With BEEF-vdW on rev-vdW-DF2 geometries, we obtain for an ordered monolayer of the carboxylic acid C13H10O2 (R-COOH → RCOO* + ½ H2, R = biphenyl-4-yl) on bare Rh(111) substrate (remark: not checked against measurements; a small difference, which magnifies errors) a grafting energy per additional molecule between grafting densities of 3.22 and 4.02 nm⁻² (negative = favourable) of -1.6 eV and a grafting energy per additional molecule between grafting densities of 4.02 and 4.60 nm⁻² (negative = favourable) of 0.0 eV. With DD-PBE0 on HSE06 geometries, we obtain for Cr on Al's site in alpha-Al2O3 [R-3c] (charge +2, spin 1/2, about C1 symmetry, nucleus: Al with 6 O at 1.82 to 2.05 Å, 2.84 Å from the atom with the most spin) (remark: the isotropic part lacks core polarization) an isotropic component of the aluminum-27 hyperfine interaction of 14.4 MHz and a ²⁷Al dipolar hyperfine coupling b (A∥ = a_iso + 2b) of 1.63 MHz. Calculations on dissolved Ag in Nb [Im-3m] with RPBE on r2SCAN geometries (remark: the same calculation in r2SCAN missed its lab check) yield an activation energy for interstitial diffusion at equilibrium, referenced to the most stable site of 3.85 eV. Calculations on gaseous YEt2(NH2) (name: amidodiethylyttrium) with ωB97M-V//ωB97X-D3(BJ) yield a positive-ion energy change on relaxing from the neutral's geometry (ion undergoes rearrangement) of -0.81 eV. Calculations on the O atom (of those within 4 Å) whose 1s level changes most at an O vacancy (charge 0) in a-GaZnO (Ga:Zn = 1:5) with LAK with a full core hole on r2SCAN geometries (remark: such values missed their lab check; a learned potential made the glass; some sites include a lasting rearrangement of the glass) yield an arithmetic mean of the oxygen K-edge onsets of the 3 sites whose bonding environment is 3 Zn (defined at 0.25 Mb, 1 eV spectral broadening, energy axis calibrated with the measured ZnO peak) of 531.34 eV, an arithmetic mean of the oxygen K-edge onsets of the 9 sites whose bonding environment is 4 Zn (defined at 0.25 Mb, 1 eV spectral broadening, energy axis calibrated with the measured ZnO peak) of 531.69 eV, a centroid of the O K-edge X-ray absorption spectrum between 528 and 548 eV, broadened by 1 eV, aligned to the experimental peak of ZnO and averaged over 28 sites of 538.65 eV, an O K-edge absorption centroid (528–548 eV, 1 eV broadening, calibrated to the measured ZnO peak, minimum over 28 sites) of 538.37 eV, a centroid energy Ec of the O K-edge X-ray absorption spectrum (integration window 528–548 eV, 1 eV broadening, measured ZnO peak as energy calibrant, largest value for 28 sites) of 538.96 eV and a 1σ scatter in the centre of gravity of the oxygen K-edge absorption among 28 sites of 0.14 eV. Calculations on the 13 O atoms (those within 4 Å of the defect) at interstitial H (charge -1; as H on metal; nearest metals In at 1.8 Å, In at 2.1 Å, In at 2.3 Å, In at 2.8 Å and In at 3.5 Å) in a-InGaO (In:Ga = 3:1) with r²SCAN (remark: not checked against measurements; a learned potential made the glass; usually not the lowest form at this charge; without the cell's charged background, about 0.2 eV higher per unit of positive charge) yield an initial-state contribution to the mean oxygen 1s binding-energy shift from the same atoms in the absence of the defect of -0.12 eV. Calculations on the reaction CoCp2(g) + 10 HCOOH(g) → Co(s) + 20 CO(g) + 15 H2(g) with r2SCAN+rVV10//rev-vdW-DF2 (remark: this method missed its lab check, putting depositions too far uphill) yield an electronic reaction energy ΔEr of 25.08 eV, a reaction free energy at 200 °C with each gas at 1 bar of 5.24 eV, a reaction free energy at 300 °C with each gas at 1 bar of 1.92 eV and a reaction free energy at 400 °C with each gas at 1 bar of -1.42 eV. Calculations on rock salt ZnO with Na on 8.33% of the cation sites and Ga on 8.33% of the cation sites (stress-free, one quasi-random Zn40Na4Ga4O48 cell) with GGA-PBEsol (remark: not checked against measurements) yield a lattice parameter a of 4.279 Å. Calculations on Ca-Nb co-doped wurtzite GaN with 25% Ca and 12.5% Nb on the cation sites (0 GPa, Ga₃₀Ca₁₂Nb₆N₄₈ quasirandom supercell, single configuration) with LDA (remark: not checked against measurements) yield a longitudinal acoustic velocity along c (open circuit) of 5.67 km s⁻¹. With a mean-field microkinetic model on RPBE//rev-vdW-DF2 (worse than guessing on published processes), we obtain for thermal ALD of molybdenum on Mo(110) with Mo(CO)₆ as the precursor and 1,3-cyclohexadiene as the co-reactant (doses: 10 Pa for 2 s then 100 Pa for 10 s, with 5 s purges, chd: 1,3-cyclohexadiene) (remark: this model missed its lab check; the model has no sink for the precursor's carbon, so any that stays limits growth; saturation is unsure, as dense layers rebuild the surface; unlimited, CVD-like growth from an endless supply of gas, with solid Mo2C favoured; not yet steady) a net number of Mo atoms deposited per unit area per cycle at 200 °C of 3100 atoms/nm², a net number of Mo atoms deposited per unit area per cycle at 300 °C of 460 atoms/nm² and a net number of Mo atoms deposited per unit area per cycle at 400 °C of 230 atoms/nm². Calculations on the gas-phase dissociation La(OEt)3⁻ → La(OEt)2 + OEt⁻ with ωB97M-V//ωB97X-D3(BJ) (remark: not checked against measurements) yield an energy of dissociation at 0 K of 3.44 eV. Calculations on an O atom (neighbours Ga at 1.85 Å (which has 4 O), Ga at 1.98 Å (5 O), In at 2.20 Å (6 O), Zn at 2.24 Å (5 O)) in amorphous In-Ga-Zn-O (In:Ga:Zn = 1:4:1) (quenched structure 3, no defects) with LAK ΔSCF on r2SCAN geometries (remark: not checked against measurements; a learned potential made the glass) yield a core-electron binding energy shift ΔCEBE of O 1s from the O mean in the defect-free film of 0.47 eV. With r²SCAN, we obtain for dissolved Pd in HfN [Fm-3m] (rich limits set by the pure elements or spontaneous vacancies, ignoring other compounds) (remark: this method missed its lab check) an equilibrium Ea for Hf-vacancy-assisted diffusion from the ground-state site, Hf-rich of 3.93 eV, an equilibrium activation energy Q for diffusion via N vacancies in the Hf-rich limit, measured from its lowest-energy site of 3.37 eV, an equilibrium activation energy Q for diffusion via Hf vacancies in the N-rich limit, measured from its lowest-energy site of 3.04 eV and an equilibrium Ea for N-vacancy-assisted diffusion from the ground-state site, N-rich of 6.02 eV. Calculations on the reaction O-H* + Hf(NMe2)4 → O-Hf(NMe2)3* + HNMe2 (first ligand exchange) on hydroxylated β-Ga2O3(010), with 5.8 terminal OH and 5.8 bridging OH per nm² (1.37 nm² cell) with HSE06-D3(BJ)//r2SCAN+rVV10 (remark: not checked against measurements; a surface atom is also pulled from its site; other bonds change too) yield an energy of the separated products relative to the separated reactants of -1.65 eV and a desorption energy of the gaseous product of 0.86 eV. Calculations on the recoil ejection of NH3 from the surface of initially bare TiN(100), then modified (added H: 11.2 per nm²) (kick along the outward normal to the group NH3 as a whole, which has 1 N-Ti bond to the surface and whose N lies 0.49 Å below the highest atom, 0.71 nm² cell at 0 K, one trajectory after a recoil of 1.129 eV) with r2SCAN molecular dynamics (remark: may be off, as the trajectory didn't conserve energy well) yield a ΔE_pot at 16.3 fs of 0.37 eV, a ΔE_pot at 34.3 fs of 0.70 eV, a ΔE_pot at 61.3 fs of 0.88 eV, a ΔE_pot at 92.8 fs of 0.96 eV and a ΔE_pot at 127.3 fs of 1.00 eV. With r2SCAN+rVV10 on rev-vdW-DF2 geometries, we obtain for an ordered monolayer of the thiol C11H25NS (R-SH → RS* + H*, R = 11-aminoundecyl, H* on a surface anion) on pristine (001) facet of monoclinic-phase WO₃ (grafting density 3.69 molecules/nm², 2 per simulation cell) (remark: this kind of calculation missed its lab check; such changes were mostly too negative; protons moved, so the layer isn't quite the equation's product) a surface-dipole contribution to the work function change on coating (vacuum-level step, no band bending) of -2.47 eV.